Computed values

With PBEsol, we obtain for Lu substituting for La in LiLa2FeO6 (R-3) (1 in 8) (remark: not the ground state) a substitution energy of 0.80 eV.
Calculations on P_Mo in scheelite-type BaMoO4 (1 in 4) with PBEsol yield a substitution energy of 1.13 eV.
Calculations on Mo_Ti in TiIr3 (P63/mmc, No. 194) (1 in 6) with r2SCAN yield a substitution energy of 0.98 eV.
With r2SCAN+rVV10, we obtain for Mn_Ir in Ca5Ir3O12 (P-62m, No. 189) (1 in 6) (remark: doubtful: the cells may be in different spin or electronic states, so their differences needn't come from the stated change) a substitution energy of -4.30 eV.
With r2SCAN, we obtain for Lu substituting for Ti in TiO2-II (Pbcn) (1 in 16) a substitution energy of 1.82 eV.
Calculations on Co substituting for In in AgInSe2 (R-3m) (1 in 7) with WC (remark: doubtful: it includes the strain energy of another functional's geometry) yield a substitution energy of 1.15 eV.
With LDA, we obtain for Bi_Te (site 1 of 2) in Be4SeTe3 (P-4m2, No. 115) (1 in 24) (remark: doubtful: it includes the strain energy of another functional's geometry) a substitution energy of 2.35 eV.
With rVV10, we obtain for O_F (site 3 of 3) in Ge2ZrF8 (C2/m, No. 12) (1 in 32) (remark: doubtful: the cells may differ in a second way, such as a distortion that only some of them made, so their differences needn't come from the stated change) a substitution energy of 2.44 eV.
Calculations on Cd substituting for W in hexagonal WC (P-6m2) (1 in 18) with r2SCAN+D3(BJ) yield a substitution energy of 6.11 eV.
Calculations on Au_Pd (site 1 of 4) in Ti2NbPd8 (P-1, No. 2) (1 in 24) with MACE-MPA-0 (machine-learned potential) yield a substitution energy of 0.29 eV.
With rev-vdW-DF2, we obtain for Al substituting for Sn (site 1 of 2) in ZrSnS3Se (P3m1) (1 in 6) a substitution energy of -0.77 eV.
Calculations on Ir substituting for Ti in TiS3 (P21/m) (1 in 8) with SevenNet-0+D3(BJ) (machine-learned potential) yield a substitution energy of 3.90 eV.
With PBEsol, we obtain for Sc_Ti in Ti2MoCo (Fm-3m, No. 225) (1 in 16) a substitution energy of 0.98 eV.
Calculations on La_Ba in BaAg2Sb2 (Cmme, No. 67) (1 in 6) with r2SCAN+SOC (remark: doubtful: it includes the strain energy of another functional's geometry) yield a substitution energy of 0.17 eV.
Calculations on Pt_Ni in double perovskite Ca2NiWO6 (1 in 4) with PBEsol yield a substitution energy of 2.50 eV.
With r2SCAN, we obtain for Si_P in chalcopyrite ZnSnP2 (1 in 16) a substitution energy of 1.65 eV.
With PET-OMat-S (machine-learned potential), we obtain for Cd substituting for In (site 3 of 3) in In6NPAs4 (C2) (1 in 24) a substitution energy of 0.59 eV.
Calculations on P substituting for O in BaWO4 (C2/c) (1 in 16) with PBEsol yield a substitution energy of 6.05 eV.
With r2SCAN, we obtain for Cl_O in a sheet of NiO2 (1 in 24) a substitution energy of 0.99 eV.
Calculations on In_Sc (6-fold site) in Sc8C3NS3 (R-3m, No. 166) (1 in 16) with PET-OMat-S (machine-learned potential) yield a substitution energy of 3.93 eV.
With r2SCAN+D3(BJ)+SOC, we obtain for Au_Ag in Ba4Rh2Ag (I-42d, No. 122) (1 in 4) (remark: doubtful: it includes the strain energy of another functional's geometry) a substitution energy of -1.10 eV.
With PET-MAD-S 1.6 (machine-learned potential), we obtain for Cd_Au (site 2 of 3) in BaAu12 (C2/m, No. 12) (1 in 24) a substitution energy of -0.52 eV.
With HSE06, we obtain for Pb_Nb in L12 NbRu3 (Pm-3m, No. 221) (1 in 8) (remark: doubtful) a substitution energy of 3.13 eV.
With PBEsol, we obtain for Na_Ge in Hf3Ge2 (P4/mbm, No. 127) (1 in 12) a substitution energy of 4.81 eV.
With HSE06, we obtain for W substituting for Ge (6-fold site) in γ-Ge3N4 (Fd-3m) (1 in 24) (remark: doubtful: it includes the strain energy of another functional's geometry) a substitution energy of 1.48 eV.
Calculations on Ge_Si in cubic perovskite SrSiO3 (1 in 8) with rVV10 (remark: doubtful: it includes the strain energy of another functional's geometry) yield a substitution energy of 2.78 eV.
With SevenNet-0 (machine-learned potential), we obtain for Zn substituting for In in MgZr4InC2 (P-6m2) (1 in 4) a substitution energy of 0.59 eV.
Calculations on Li substituting for Mg (site 2 of 4) in Mg6CuGa (Amm2) (1 in 24) with LDA (remark: doubtful: it includes the strain energy of another functional's geometry) yield a substitution energy of -0.28 eV.
Calculations on Te_Ca in scheelite CaWO4 (1 in 8) with optPBE-vdW (remark: doubtful: it includes the strain energy of another functional's geometry) yield a substitution energy of 9.02 eV.
With PBEsol, we obtain for Se_Te in CuInSiTe4 (I-4, No. 82) (1 in 20) a substitution energy of -0.42 eV.
Calculations on Y_Hf (13-fold site) in Hf4RhAu (P4/mmm, No. 123) (1 in 16) with optPBE-vdW yield a substitution energy of 0.74 eV.
With SevenNet-l3i5 (machine-learned potential), we obtain for Pb_Si in Y2RuFeSi2 (P-4m2, No. 115) (1 in 8) a substitution energy of 1.85 eV.